DFT results

| compound | method | energy relative to the P21/c structure [meV/atom] |
|---|---|---|
| tetragonal hafnium(IV) oxide | LDA | 38.18 |